{"formula": "SrPb₂Br₆·5H₂O", "sg": "No. 15", "xc": "DFT-r2SCAN", "m*_DOS (electrons) [m_e]": 2.3, "effective density of states in the conduction band at 300 K [cm⁻³]": 9e+19, "energy separation to the next conduction band [eV]": 0.18, "effective mass (holes) [m_e]": 6.1, "mh* (DOS) [m_e]": 8.5, "valence-band effective DOS at 300 K [cm⁻³]": 6.3e+20}
{"formula": "Ca3Ce2ZrP6", "sg": "C2/m", "xc": "DFT-r2SCAN", "m*_DOS (electrons) [m_e]": 2.3, "effective density of states in the conduction band at 300 K [cm⁻³]": 8.8e+19, "energy separation to the next conduction band [eV]": 0.01, "effective mass (holes) [m_e]": 0.94, "mh* (DOS) [m_e]": 1.5, "valence-band effective DOS at 300 K [cm⁻³]": 4.6e+19}
{"formula": "RaRuF₆", "sg": "No. 166", "xc": "DFT-r2SCAN", "m*_DOS (electrons) [m_e]": 14, "effective density of states in the conduction band at 300 K [cm⁻³]": 1.3e+21, "energy offset of the next same-spin conduction band [eV]": 0.00, "effective mass (holes) [m_e]": 26, "mh* (DOS) [m_e]": 12, "valence-band effective DOS at 300 K [cm⁻³]": 1e+21}
{"formula": "β-BiI", "sg": "C2/m", "xc": "r2SCAN+rVV10", "m*_DOS (electrons) [m_e]": 0.39, "effective density of states in the conduction band at 300 K [cm⁻³]": 6e+18, "energy separation to the next conduction band [eV]": 0.33, "effective mass (holes) [m_e]": 0.78, "mh* (DOS) [m_e]": 1.5, "valence-band effective DOS at 300 K [cm⁻³]": 4.8e+19}
{"formula": "Cs₃Sb₂(NO₃)₃F₆", "sg": "No. 15", "xc": "DFT-r2SCAN", "m*_DOS (electrons) [m_e]": 7.6, "effective density of states in the conduction band at 300 K [cm⁻³]": 5.2e+20, "energy separation to the next conduction band [eV]": 0.00, "effective mass (holes) [m_e]": 6.7, "mh* (DOS) [m_e]": 6.9, "valence-band effective DOS at 300 K [cm⁻³]": 4.6e+20}
{"formula": "Rb₂(O₂)F₂", "sg": "No. 14", "xc": "DFT-r2SCAN", "m*_DOS (electrons) [m_e]": 12, "effective density of states in the conduction band at 300 K [cm⁻³]": 1.1e+21, "energy offset of the next same-spin conduction band [eV]": 0.00, "energy offset to the CBM of the other spin channel [eV]": 4.29, "effective mass (holes) [m_e]": 3.5, "mh* (DOS) [m_e]": 18}
{"formula": "KCeZnSe₃", "sg": "No. 63", "xc": "r2SCAN+rVV10", "m*_DOS (electrons) [m_e]": 19, "effective density of states in the conduction band at 300 K [cm⁻³]": 2e+21, "energy offset of the next same-spin conduction band [eV]": 0.00, "mh* (DOS) [m_e]": 30, "valence-band effective DOS at 300 K [cm⁻³]": 4.1e+21, "spacing between the uppermost valence band and the next one of like spin [eV]": 0.00}
{"formula": "K₃SiTe₃", "sg": "No. 12", "xc": "r2SCAN+rVV10", "m*_DOS (electrons) [m_e]": 0.96, "effective density of states in the conduction band at 300 K [cm⁻³]": 2.4e+19, "energy separation to the next conduction band [eV]": 0.59, "effective mass (holes) [m_e]": 1.1, "mh* (DOS) [m_e]": 1.1, "valence-band effective DOS at 300 K [cm⁻³]": 3e+19}
{"formula": "C₁₈H₂₆CuN₄O₈S₂", "sg": "No. 2", "xc": "r2SCAN+rVV10", "m*_DOS (electrons) [m_e]": 9.7, "effective density of states in the conduction band at 300 K [cm⁻³]": 7.6e+20, "energy offset of the next same-spin conduction band [eV]": 2.05, "energy offset to the CBM of the other spin channel [eV]": 2.07, "effective mass (holes) [m_e]": 3.0, "mh* (DOS) [m_e]": 2.7}
{"formula": "Ba₅Bi₂O₂", "sg": "No. 123", "xc": "r2SCAN+rVV10", "m*_DOS (electrons) [m_e]": 0.28, "effective density of states in the conduction band at 300 K [cm⁻³]": 3.7e+18, "energy separation to the next conduction band [eV]": 0.57, "effective mass (holes) [m_e]": 0.29, "mh* (DOS) [m_e]": 0.51, "valence-band effective DOS at 300 K [cm⁻³]": 9e+18}
{"formula": "C₁₀H₉NO", "sg": "No. 4", "xc": "r2SCAN+rVV10", "m*_DOS (electrons) [m_e]": 8.2, "effective density of states in the conduction band at 300 K [cm⁻³]": 5.9e+20, "energy separation to the next conduction band [eV]": 0.00, "effective mass (holes) [m_e]": 9.6, "mh* (DOS) [m_e]": 7.6, "valence-band effective DOS at 300 K [cm⁻³]": 5.2e+20}
{"formula": "K3LiSiO4", "sg": "P21/c", "xc": "DFT-r2SCAN", "m*_DOS (electrons) [m_e]": 0.50, "effective density of states in the conduction band at 300 K [cm⁻³]": 8.9e+18, "energy separation to the next conduction band [eV]": 1.30, "effective mass (holes) [m_e]": 15, "mh* (DOS) [m_e]": 11, "valence-band effective DOS at 300 K [cm⁻³]": 9.5e+20}
{"formula": "Li₂BeCl₄", "sg": "No. 121", "xc": "DFT-r2SCAN", "m*_DOS (electrons) [m_e]": 0.50, "effective density of states in the conduction band at 300 K [cm⁻³]": 8.9e+18, "energy separation to the next conduction band [eV]": 0.32, "effective mass (holes) [m_e]": 5.4, "mh* (DOS) [m_e]": 12, "valence-band effective DOS at 300 K [cm⁻³]": 1.1e+21}
{"formula": "RbPbPaS₄", "sg": "No. 74", "xc": "r2SCAN+rVV10", "m*_DOS (electrons) [m_e]": 10, "effective density of states in the conduction band at 300 K [cm⁻³]": 8.3e+20, "energy separation to the next conduction band [eV]": 0.00, "effective mass (holes) [m_e]": 0.68, "mh* (DOS) [m_e]": 0.67, "valence-band effective DOS at 300 K [cm⁻³]": 1.4e+19}
{"formula": "KUSi₂O₇", "sg": "No. 127", "xc": "r2SCAN+U", "m*_DOS (electrons) [m_e]": 12, "effective density of states in the conduction band at 300 K [cm⁻³]": 9.9e+20, "energy offset of the next same-spin conduction band [eV]": 0.00, "mh* (DOS) [m_e]": 36, "valence-band effective DOS at 300 K [cm⁻³]": 5.4e+21, "spacing between the uppermost valence band and the next one of like spin [eV]": 0.00}
{"formula": "Li₄BeBr₆", "sg": "No. 9", "xc": "r2SCAN+rVV10", "m*_DOS (electrons) [m_e]": 0.41, "effective density of states in the conduction band at 300 K [cm⁻³]": 6.6e+18, "energy separation to the next conduction band [eV]": 0.80, "effective mass (holes) [m_e]": 2.0, "mh* (DOS) [m_e]": 2.7, "valence-band effective DOS at 300 K [cm⁻³]": 1.1e+20}
{"formula": "K2LiScBr6", "sg": "Fm-3m", "xc": "r2SCAN+rVV10", "m*_DOS (electrons) [m_e]": 9.3, "effective density of states in the conduction band at 300 K [cm⁻³]": 7.1e+20, "energy separation to the next conduction band [eV]": 0.00, "effective mass (holes) [m_e]": 1.4, "mh* (DOS) [m_e]": 5.9, "valence-band effective DOS at 300 K [cm⁻³]": 3.6e+20}
{"formula": "Ba₂YVO₆", "sg": "No. 225", "xc": "DFT-r2SCAN", "m*_DOS (electrons) [m_e]": 2.9, "effective density of states in the conduction band at 300 K [cm⁻³]": 1.2e+20, "energy separation to the next conduction band [eV]": 0.54, "effective mass (holes) [m_e]": 2.2, "mh* (DOS) [m_e]": 7.3, "valence-band effective DOS at 300 K [cm⁻³]": 4.9e+20}
{"formula": "CaCo(SeO₄)₂", "sg": "No. 148", "xc": "r2SCAN+U", "m*_DOS (electrons) [m_e]": 0.31, "effective density of states in the conduction band at 300 K [cm⁻³]": 4.4e+18, "energy offset of the next same-spin conduction band [eV]": 0.51, "energy offset to the CBM of the other spin channel [eV]": 0.09, "effective mass (holes) [m_e]": 5.3, "mh* (DOS) [m_e]": 8.9}
{"formula": "AuICl6", "sg": "P-1", "xc": "r2SCAN+rVV10", "m*_DOS (electrons) [m_e]": 1.9, "effective density of states in the conduction band at 300 K [cm⁻³]": 6.6e+19, "energy separation to the next conduction band [eV]": 1.04, "effective mass (holes) [m_e]": 2.3, "mh* (DOS) [m_e]": 2.5, "valence-band effective DOS at 300 K [cm⁻³]": 1e+20}
{"formula": "BaBeSiO4", "sg": "Cm", "xc": "DFT-r2SCAN", "m*_DOS (electrons) [m_e]": 0.51, "effective density of states in the conduction band at 300 K [cm⁻³]": 9.3e+18, "energy separation to the next conduction band [eV]": 2.24, "effective mass (holes) [m_e]": 2.0, "mh* (DOS) [m_e]": 3.9, "valence-band effective DOS at 300 K [cm⁻³]": 2e+20}
{"formula": "KAgTeBr₆", "sg": "No. 149", "xc": "r2SCAN+rVV10", "m*_DOS (electrons) [m_e]": 2.8, "effective density of states in the conduction band at 300 K [cm⁻³]": 1.2e+20, "energy separation to the next conduction band [eV]": 0.08, "effective mass (holes) [m_e]": 4.6, "mh* (DOS) [m_e]": 7.6, "valence-band effective DOS at 300 K [cm⁻³]": 5.3e+20}
{"formula": "Cs₃HBr₂", "sg": "No. 164", "xc": "r2SCAN+rVV10", "m*_DOS (electrons) [m_e]": 0.50, "effective density of states in the conduction band at 300 K [cm⁻³]": 8.8e+18, "energy separation to the next conduction band [eV]": 0.73, "effective mass (holes) [m_e]": 21, "mh* (DOS) [m_e]": 19, "valence-band effective DOS at 300 K [cm⁻³]": 2.1e+21}
{"formula": "BiPdSbO₆", "sg": "No. 149", "xc": "DFT-r2SCAN", "m*_DOS (electrons) [m_e]": 0.98, "effective density of states in the conduction band at 300 K [cm⁻³]": 2.4e+19, "energy separation to the next conduction band [eV]": 1.10, "effective mass (holes) [m_e]": 2.3, "mh* (DOS) [m_e]": 6.4, "valence-band effective DOS at 300 K [cm⁻³]": 4.1e+20}
{"formula": "Gd₂SnI₂", "sg": "No. 164", "xc": "r2SCAN+rVV10", "m*_DOS (electrons) [m_e]": 1.1, "effective density of states in the conduction band at 300 K [cm⁻³]": 2.8e+19, "energy offset of the next same-spin conduction band [eV]": 1.03, "effective mass (holes) [m_e]": 0.92, "mh* (DOS) [m_e]": 2.0, "valence-band effective DOS at 300 K [cm⁻³]": 7.1e+19}
{"formula": "Sr₂CoH₅", "sg": "No. 107", "xc": "DFT-r2SCAN", "m*_DOS (electrons) [m_e]": 3.6, "effective density of states in the conduction band at 300 K [cm⁻³]": 1.7e+20, "energy separation to the next conduction band [eV]": 1.52, "effective mass (holes) [m_e]": 1.9, "mh* (DOS) [m_e]": 4.0, "valence-band effective DOS at 300 K [cm⁻³]": 2e+20}
{"formula": "BaAuPuS3", "sg": "Cmcm", "xc": "DFT-r2SCAN", "m*_DOS (electrons) [m_e]": 8.8, "effective density of states in the conduction band at 300 K [cm⁻³]": 6.5e+20, "energy offset of the next same-spin conduction band [eV]": 0.00, "energy offset to the CBM of the other spin channel [eV]": 0.61, "effective mass (holes) [m_e]": 1.2, "mh* (DOS) [m_e]": 0.92}
{"formula": "Sr₂OClF", "sg": "No. 12", "xc": "DFT-r2SCAN", "m*_DOS (electrons) [m_e]": 0.49, "effective density of states in the conduction band at 300 K [cm⁻³]": 8.7e+18, "energy separation to the next conduction band [eV]": 1.72, "effective mass (holes) [m_e]": 8.4, "mh* (DOS) [m_e]": 13, "valence-band effective DOS at 300 K [cm⁻³]": 1.1e+21}
{"formula": "CuCdRhF6", "sg": "P42nm", "xc": "DFT-r2SCAN", "m*_DOS (electrons) [m_e]": 2.7, "effective density of states in the conduction band at 300 K [cm⁻³]": 1.1e+20, "energy separation to the next conduction band [eV]": 0.00, "effective mass (holes) [m_e]": 26, "mh* (DOS) [m_e]": 34, "valence-band effective DOS at 300 K [cm⁻³]": 4.9e+21}
{"formula": "Rb2SrI2Cl2", "sg": "I4/mmm", "xc": "r2SCAN+rVV10", "m*_DOS (electrons) [m_e]": 0.37, "effective density of states in the conduction band at 300 K [cm⁻³]": 5.5e+18, "energy separation to the next conduction band [eV]": 0.59, "effective mass (holes) [m_e]": 3.7, "mh* (DOS) [m_e]": 5.2, "valence-band effective DOS at 300 K [cm⁻³]": 2.9e+20}
{"formula": "K₂CeCdS₄", "sg": "No. 10", "xc": "r2SCAN+rVV10", "m*_DOS (electrons) [m_e]": 34, "effective density of states in the conduction band at 300 K [cm⁻³]": 4.9e+21, "energy separation to the next conduction band [eV]": 0.00, "effective mass (holes) [m_e]": 1.4, "mh* (DOS) [m_e]": 2.3, "valence-band effective DOS at 300 K [cm⁻³]": 8.7e+19}
{"formula": "Rb₂HgCdF₆", "sg": "No. 225", "xc": "DFT-r2SCAN", "m*_DOS (electrons) [m_e]": 0.45, "effective density of states in the conduction band at 300 K [cm⁻³]": 7.5e+18, "energy separation to the next conduction band [eV]": 4.85, "effective mass (holes) [m_e]": 1.0, "mh* (DOS) [m_e]": 6.7, "valence-band effective DOS at 300 K [cm⁻³]": 4.3e+20}